Calculated properties

When PbCdF4 (P4/mmm, no. 123) (+1.5% uniaxial strain along [110]) is calculated with GLLB-SC, the CBM effective mass is 0.61 m_0. When Tl2BiAsSnS6 (P3) is calculated with r2SCAN meta-GGA, the CBM effective mass is 0.41 m_0. We ran DFT (PBEsol) on CuInW2O8 (C2/c, no. 15) (+4.5% shear strain between [001] and [010]) (remark: doubtful) and found that its CBM effective mass is 1.08 m_0. When Pb2BiNbO6 (Amm2, no. 38) is calculated with DFT (PBE) (remark: doubtful: the k-points may have missed a band edge, or a crossing of bands), the CBM effective mass is 0.73 m_0. We ran DFT (PBE) on BaSrTi2O6 (Pm, no. 6) (+2.4% biaxial strain in the (100) plane, other dimensions held) and found that its CBM effective mass is 0.71 m_0. We ran DFT-LDA on ordered Ge0.5Si0.5O2 (C2, no. 5) (on the lattice of SnSiO4) and found that its CBM effective mass is 0.59 m_0. When Hf2TiS6 (C2/m, no. 12) is calculated with DFT-LDA, the CBM effective mass is 0.65 m_0. When Mg3InGaO6 (R3m, no. 160) is calculated with DFT (PBE), the CBM effective mass is 0.29 m_0. We ran LAK on Pb2ZnO3 (C2/m, no. 12) and found that its CBM effective mass is 0.71 m_0. We ran DFT-LDA on Ge2Y2Te5 (P-3m1, no. 164) (-1% uniaxial strain along [1-100]) and found that its CBM effective mass is 0.68 m_0. We ran RPBE on Li6NbAsO8 (P2, no. 3) (+3% uniaxial strain along [010]) and found that its CBM effective mass is 1.50 m_0. When SeICl (R-3, no. 148) is calculated with RPBE+D3, the CBM effective mass is 1.12 m_0. We ran DFT (PBEsol) on ordered Al0.75Ga0.25P (P-43m, no. 215) (+1.6% biaxial strain in the (111) plane, other dimensions held) (remark: doubtful) and found that its CBM effective mass is 0.18 m_0. When SnGeHf2O8 (Cmm2, no. 35) is calculated with r2SCAN meta-GGA, the CBM effective mass is 0.42 m_0. When BaTiO3 (I4/m, no. 87) is calculated with SCAN, the CBM effective mass is 3.47 m_0. Experiment gives BaTiO3 (phase not stated) an electron mass of 10 m_e (smallest effective mass, slightly oxygen-deficient). When In2GaAlN4 (P3m1, no. 156) is calculated with DFT (PBE), the CBM effective mass is 0.08 m_0. When CO2 (C2/c) is calculated with DFT (PBE), the CBM effective mass is 1.09 m_0. We ran DFT (PBE) on AuLi2AsO4 (P-42m, no. 111) and found that its CBM effective mass is 0.36 m_0. When Sc2InAlN4 (P2/m, no. 10) (+2.25% uniaxial strain along [001]) is calculated with DFT (PBE), the CBM effective mass is 0.52 m_0. When rock-salt AgCl (Fm-3m, no. 225) (+0.8% biaxial strain in the (111) plane) is calculated with GFN1-xTB (tight binding), the CBM effective mass is 0.74 m_0. Experimentally, unstrained AgCl (Fm-3m) has an electron mass of 0.43 m_e (polaron). We ran DFT (PBEsol) on GeSi2N4 (Pm, no. 6) (-1.2% biaxial strain in the (001) plane) and found that its CBM effective mass is 0.43 m_0. When Sr2GaVO6 (Fm-3m, no. 225) is calculated with DFT (PBEsol), the CBM effective mass is 1.55 m_0. When PbZnO2 (P4mm, no. 99) (+1.2% uniaxial strain along [110]) is calculated with mBJ, the CBM effective mass is 0.74 m_0. We ran PBE+D3 on Ga4TeSe2S (R3m, no. 160) (-1.2% biaxial strain in the (0001) plane) and found that its CBM effective mass is 0.13 m_0. We ran DFT (PBE) on PbFCl (P6_3/mmc, no. 194) (-1% uniaxial strain along [0001]) and found that its CBM effective mass is 0.61 m_0. We ran DFT (PBEsol) on layered LiNbO2 (-2.4% uniaxial strain along [0001]) and found that its CBM effective mass is 1.52 m_0. We ran DFT (PBEsol) on ordered Al0.25In0.75N (P-43m, no. 215) and found that its CBM effective mass is 0.07 m_0. When Pb2ZrTiO6 (Imm2, no. 44) (+3% shear strain between [010] and [001]) is calculated with DFT (PBE), the CBM effective mass is 1.03 m_0. We ran PBE+D3(BJ) on Zn4S3O (Cm, no. 8) (+2.4% biaxial strain in the (010) plane, other dimensions held) and found that its CBM effective mass is 0.15 m_0. When YZnGaO4 (R3m) (+0.8% biaxial strain in the (10-10) plane) is calculated with DFT (PBEsol), the CBM effective mass is 0.34 m_0. We ran DFT (PBEsol) on CaPbZr2O6 (P4/mmm, no. 123) (remark: doubtful) and found that its CBM effective mass is 0.45 m_0. We ran RPBE on Hf2ZrSiO8 (I-4m2, no. 119) (on the lattice of Hf2TiSiO8) and found that its CBM effective mass is 0.70 m_0.